Computed values

loss of one H atom from adsorbed CH$_{3}$NH to the N/Ti-terminated TiN(100) surface, leaving CH$_{3}$N* and H* / optB88-vdW//rev-vdW-DF2 (remark: the same calculation in rev-vdW-DF2 missed its lab check) / energy barrier for the surface reaction from the adsorbed initial state: 1.53 eV
clean (010) face of orthorhombic NiSi (Pnma, shortest axis b), In atom (in CH3In; bonded to C, and to 2 Ni and 2 Si of the surface) of reacted InMe3 (split into CH3In (on Ni and Si) and 2 × CH3 (on Si)), surface concentration Γ = 0.89 nm⁻² / RPBE ΔSCF on r2SCAN+rVV10 geometries (remark: its lab check passed, but had no case like this; the thin slab distorts; the surface is metastable, as it has a lower form; its calibration, in a metal, may not carry over; other products may be lower) / In 3d5/2 core-level binding energy (CLBE, Fermi-level reference, aligned to one measured peak): 443.87 eV
reaction of RhCl(CO)$_{2}$ with N$_{2}$H$_{4}$ to form Rh(NH$_{2}$NH)(CO)$_{2}$ and HCl in the gas phase / transition-state theory with Eckart tunneling on ωB97M-V//ωB97X-D3(BJ) (remark: this method missed its lab check on rates; overstated, as the saddle lies below the reactants; the pair may be trapped as a complex) / log10 of the per-collision reaction probability at 100 °C in the high-pressure limit: -0.9 / log10 of the per-collision reaction probability at 200 °C in the high-pressure limit: -1.3 / log10 of the per-collision reaction probability at 300 °C in the high-pressure limit: -2.0 / log10 of the per-collision reaction probability at 400 °C in the high-pressure limit: -2.6
a 4-layer stack of WS2 in AbA CaC AcA CbC stacking, sites lettered from the bottom, anions in capitals / rev-vdW-DF2 (remark: not checked against measurements) / lattice constant a (taken from the isolated layer and kept fixed): 3.170 Å / interlayer adhesion energy per interface: 22.61 meV Å⁻² / electrostatic potential difference (vacuum above minus vacuum below): 0.0 mV / vertical 2D polarization (up is positive): 0.000 pC/m
high-Σ asymmetric grain boundary in fcc Cu (Σ75, 52.2°, planes (3 $\bar{4}$ 0)/(2 $\bar{1}$1 10)) with interstitial S, 62 sites prescreened with a machine-learned potential, this one at rank 45 from the most stable, 1.04 solute atoms per square nanometre / PBEsol + Landauer transport (remark: the same calculation in r2SCAN missed its lab check on pure metals' clean boundaries; the solute changed the boundary's structure) / change in specific resistance relative to the clean grain boundary: 0.106 fΩ m² / resistance-area product: 0.301 fΩ m² / mean electron reflection probability: 26.1 % / Landauer conductance per unit area: 0.8644 ×10¹⁵ S/m²
conversion of adsorbed AlH$_{3}$ and adsorbed CoCl$_{2}$ into adsorbed AlH$_{3}$Cl and adsorbed CoCl on Al/Co-terminated CoAl(110) / rev-vdW-DF2 (remark: this method missed its lab check; the program warned about an electronic state; only an estimate, as no saddle converged; the top lies below the separated reactants or products) / activation barrier from reactants adsorbed at infinite separation: -0.06 eV
gas-phase reaction Al3H3(CH3)6 → 3 AlH(CH3)2 / RPBE//PBE0-D3(BJ) (remark: not checked against measurements) / 298 K dissociation enthalpy: 180.6 kJ/mol
A15 Nb$_{3}$Ga (space group Pm$\bar{3}$n), r2SCAN-relaxed structure / HSE06 (remark: the lattice has imaginary phonons at 295 K in one or more functionals) / product of bulk resistivity and electron mean free path, ρ₀λ, for constant mean free path: 7.77 ×10⁻¹⁶ Ω m²
gaseous WF3Cl, name: chlorotrifluorotungsten / ωB97M-V//ωB97X-D3(BJ) (remark: a ground state's spin is unsure) / tungsten 5d content of the orbital vacated by vertical electron removal: 68 % / tungsten 6s content of the orbital vacated by vertical electron removal: 22 % / fluorine 2p content of the orbital vacated by vertical electron removal: 5 % / RMS radius of the orbital vacated by vertical ionization: 1.4 Å
a regular O atom near the interface of amorphous SiO2 on amorphous InGaZnO4 (model 2), 0.5 Å into the amorphous InGaZnO4 from interface 2, total charge +1, reaction: O-H → H on another O, sought towards the channel's middle / r2SCAN (remark: one path at one site in one model; not checked against measurements) / ΔE‡ (forward): 0.08 eV / barrier height for the reverse reaction: 0.15 eV / energy of reaction (final minus initial state): -0.07 eV
amorphous Ga-Zn oxide (Ga:Zn = 2:1), Ga atom (with a share of the trapped electrons; neighbours O at 1.85, 1.87 and 1.98 Å; nearest metal Ga at 2.60 Å; 1.66 Å from the defect) at an O vacancy (charge 0; the missing O was bonded to 2 Ga and 1 Zn; nearest metals Ga at 1.5 Å, Ga at 1.7 Å, Zn at 2.2 Å, Ga at 3.2 Å and Ga at 3.3 Å) / r2SCAN ΔSCF (remark: not checked against measurements; a learned potential made the glass) / Ga 2p XPS binding energy shift vs. the mean over Ga atoms in the defect-free film: -0.40 eV
Bi_S point defect in suspended monolayer 1T-HfS$_{2}$ / rev-vdW-DF2 (remark: such values missed their lab check) / trap level E$_{t}$ − E$_{v}$ (0/−): 1.11 eV / trap depth E$_{c}$ − E$_{t}$ (0/−): 0.11 eV / absolute (0/-1) transition level (vacuum level = 0): -5.41 eV
acid-base equilibrium Cu(C$_{4}$H$_{5}$O$_{6}$)(H$_{2}$O)$_{5}$⁺ = Cu(C$_{4}$H$_{4}$O$_{6}$)(H$_{2}$O)$_{3}$⁰ + 2 H$_{2}$O + H⁺ in aqueous medium, ligand, in any protonation state: L-tartrate / ωB97M-V/SMD//B3LYP-D4 with no outer waters and a literature proton hydration energy (remark: this method missed its lab check; the method's mean absolute error on like measurements is 4.1 log units) / acid dissociation exponent at 25 °C: -3.2 / Δ$_{r}$G⦵(25 °C): -18.5 kJ/mol
clean InAs(110) surface, reaction Ga(CH3)3(g) → Ga(CH3)2* + CH3* (dissociative adsorption; Ga(CH3)2 goes to the As atom and CH3 to the In atom) at two bonded surface atoms (bare In and bare As), 1.57 nm² surface cell / r2SCAN+rVV10 (remark: this method missed its lab check on barriers) / surface reaction barrier from the adsorbed reactant, E$_{act}$: 0.41 eV / relative energy of the transition state (zero = separated reactants): -0.65 eV / activation energy for the back reaction: 0.50 eV / overall energy barrier (largest rise from any state to a later one): 0.41 eV
W(CO)$_{6}$ on Mo(110) bearing a (2×1) half layer of O at threefold sites, coverage 0.89 per nm², reacted: split into WC5O5 (on Mo and O) and CO (on Mo), 1 W-C bond opened / r2SCAN+rVV10 (remark: not checked against measurements; other products may be lower) / reactive adsorption energy from the gas (negative if exothermic): -1.42 eV
gas-phase dissociation SbPhCl2 → SbPhCl + Cl / B2GP-PLYP-D3(BJ)//ωB97X-D3(BJ) (remark: not checked against measurements) / bond dissociation energy D_0: 3.38 eV
OH-covered monoclinic HfO$_{2}$($\bar{1}$11) (2.3 terminal OH nm⁻², 2.3 bridging OH nm⁻²), band of the rock of CH3 bonded to C (mixed with the twist of CH2 bonded to C and S; C-C stretch of CH3 bonded to C; the higher in wavenumber of 2 such; 2 modes per cell) at the reacting site after the step OH* + EtSH → SEt* + H2O, cell area 1.3 nm² / r2SCAN+rVV10 (remark: the product may have lower forms) / participation of the named motion in the band: 38 %
tetragonal HfO$_{2}$ in P42/nmc with Y at 3.12% and Gd at 3.12% of the cation sites and O vacancies at 1.56% of the O sites for charge neutrality, 0 GPa, Hf$_{30}$YGdO$_{63}$ quasirandom supercell, single configuration / r2SCAN (remark: the same calculation in r2SCAN+rVV10 missed its lab check; the tetragonal cell has distorted in this method) / ΔE relative to the polar Pca2_1 phase: 42.9 meV per formula unit
amorphous In-Ga-Zn-O (In:Ga:Zn = 3:1:2), Ga atom (bonded to 5 O; to 4 O without the defect; 3.86 Å from the defect) at interstitial H (charge -1; as H on metal; nearest metals Zn at 1.7 Å, Zn at 1.7 Å, In at 3.0 Å, In at 3.2 Å and Ga at 3.3 Å) / LAK on r2SCAN geometries (remark: such values missed their lab check; a learned potential made the glass; the structure isn't a minimum in HSE06; usually not the lowest form at this charge; includes a lasting rearrangement of the glass) / ⁷¹Ga NMR quadrupolar coupling parameter C_Q: -36.5 MHz
hydroxylated bixbyite In2O3(111), with 3.4 bridging OH per nm², reaction O-H* + InCp → O-In* + CpH (first ligand exchange), 1.78 nm² cell / transition-state theory on rev-vdW-DF2//r2SCAN+rVV10 (remark: r2SCAN+rVV10 missed its lab check on barriers; a higher saddle may lie on the way; a lower path may exist) / log10 of the rate in s⁻¹ per unoccupied site for gas-phase reactant at 1 Torr crossing the barrier at 400 °C: 2.4 / common logarithm of the rate constant in s⁻¹ for the adsorbed reactant to cross the barrier at 100 °C: -5.3 / common logarithm of the rate constant in s⁻¹ for the adsorbed reactant to cross the barrier at 200 °C: -1.4 / common logarithm of the rate constant in s⁻¹ for the adsorbed reactant to cross the barrier at 300 °C: 1.2 / common logarithm of the rate constant in s⁻¹ for the adsorbed reactant to cross the barrier at 400 °C: 3.0
fluorinated monoclinic HfO2(-111), with 18.3 F per nm², reaction Hf(PMe3)* + PMe3(g) → Hf(PMe3)2* at a top Hf atom (originally bonded to already come out onto the surface, 6.3 Å from its site, and has 6 F), in a rebuilt form of the surface, 1.31 nm² cell / HSE06-D3(BJ)//r2SCAN+rVV10 (remark: not checked against measurements; a state may be metastable; the surface has many rebuilt forms, and lower ones may exist; the surface is metastable, as it has a lower form) / ΔE$_{rxn}$ for the ligand-uptake step: -1.49 eV
the gas-phase dissociative electron attachment e⁻ + ZrCl2(OtBu) → ZrCl2 + OtBu⁻ / r2SCAN-D4//ωB97X-D3(BJ) (remark: not checked against measurements) / 0 K thermochemical threshold energy: 3.54 eV
otherwise H-passivated Si(001)-2×1 surface with rebonded SB steps, reaction Sb(CH3)3(g) → Sb(CH3)2* + CH3* (dissociative adsorption) at two neighbouring rebonded atoms at a step's foot (bare Si and bare Si), 4.73 nm² surface cell / transition-state theory on r2SCAN+rVV10 (remark: this method missed its lab check on barriers) / common logarithm of the rate constant in s⁻¹ for the adsorbed reactant to cross the barrier at 800 °C: 6.5 / common logarithm of the rate constant in s⁻¹ for the adsorbed reactant to cross the barrier at 1000 °C: 7.4
clean Co(0001), tetrakis(dimethylamido)zirconium adsorbed, 0.84 nm² supercell / RPBE//r2SCAN+rVV10 (remark: not checked against measurements; crowded by its periodic images) / molecular adsorption energy (negative if bound): 0.75 eV
an isolated pair of neutral S and Cd atoms, lowest electronic state found, head-on collision, by centre-of-mass energy / scalar-relativistic r2SCAN (remark: not checked against measurements) / apsis of the collision at 1 eV: 1.827 Å / apsis of the collision at 3 eV: 1.720 Å / apsis of the collision at 10 eV: 1.531 Å / apsis of the collision at 30 eV: 1.299 Å / apsis of the collision at 100 eV: 1.023 Å / apsis of the collision at 300 eV: 0.798 Å
gaseous HfOI, name: iodooxohafnium / ωB97M-V//ωB97X-D3(BJ) (remark: not checked against measurements; probably a little low, as the bonds to iodine come out too short) / vertical electron affinity (VEA): 1.95 eV / anion vertical electron detachment energy (VEDE): 2.14 eV
the gas-phase dissociative electron attachment e⁻ + Ta(NtBu)H2 → TaH2⁻ + NtBu / B2GP-PLYP-D3(BJ)//ωB97X-D3(BJ) (remark: not checked against measurements; a ground state's spin is unsure; spin-contaminated) / 0 K thermochemical threshold energy: 5.94 eV
V–I pair (neutral atoms, isolated), lowest state found, impact parameter b = 0, vs. E$_{cm}$ / scalar-relativistic MP2 (remark: not checked against measurements) / apsis of the collision at 1 eV: 1.921 Å / apsis of the collision at 3 eV: 1.837 Å / apsis of the collision at 10 eV: 1.662 Å / apsis of the collision at 30 eV: 1.429 Å / apsis of the collision at 100 eV: 1.135 Å / apsis of the collision at 300 eV: 0.870 Å
a-SiO$_{2}$ (4.1 OH/nm²), reaction OH* + MeSO3H → O3SMe* + H2O (MeSO3H = methanesulfonic acid), supercell area 1.45 nm², p$_{gas}$ = 10 Pa / transition-state theory on ωB97M-V//r2SCAN+rVV10 (remark: r2SCAN+rVV10 missed its lab check on sticking probabilities; one patch of a glass that a learned potential made; the slab has a lower form) / log10 of the site-normalised net rate (s⁻¹) at 150 °C, parallel reactions not considered: 3.0 / log10 of the site-normalised net rate (s⁻¹) at 250 °C, parallel reactions not considered: 2.1 / log10 of the site-normalised net rate (s⁻¹) at 350 °C, parallel reactions not considered: 1.3 / log10 of the site-normalised net rate (s⁻¹) at 450 °C, parallel reactions not considered: 0.7
CuAu-ordered GaAlAs2 (space group P-4m2), Na on Al's site, an ordered alloy / HSE06 (remark: may be too deep) / trap level E$_{t}$ − E$_{v}$ (0/−): 0.42 eV / trap depth E$_{c}$ − E$_{t}$ (0/−): 1.42 eV / trap level E$_{t}$ − E$_{v}$ (−/2−): 0.69 eV / trap depth E$_{c}$ − E$_{t}$ (−/2−): 1.16 eV
gaseous Pt(OAc)⁻, singlet, rearranged, anion of: (acetato)platinum / ωB97X-D3(BJ) / minimum internuclear distance r$_{min}$(Pt–O): 1.963 Å
Ca–Ta pair (neutral atoms, isolated), lowest state found, impact parameter b = 0, vs. E$_{cm}$ / scalar-relativistic CCSD(T) (remark: not checked against measurements) / apsis of the collision at 300 eV: 0.840 Å / apsis of the collision at 1000 eV: 0.608 Å / apsis of the collision at 3000 eV: 0.4331 Å